Calculations on Lu₂MgSiO₆ (I4/m) with GGA-PBEsol (remark: without LO-TO splitting) yield a highest-frequency Γ mode without LO–TO splitting of 813 cm^-1.

With r²SCAN, we obtain for PbTe3 (P4/mmm) (on the lattice of SnTe3) (remark: doubtful) an electronic DOS in a window of about ±0.2 eV centered on the Fermi energy of 0.411 states/eV per atom and a mean Fermi speed of 10.71 10⁵ m/s.

With rVV10, we obtain for Bi3S3O2 (I4/mmm) (remark: without LO-TO splitting) a highest-frequency Γ mode without LO–TO splitting of 489 cm^-1.

With rVV10, we obtain for SnGeTe₃ (R3̄) (remark: without LO-TO splitting) a highest-frequency Γ mode without LO–TO splitting of 174 cm^-1.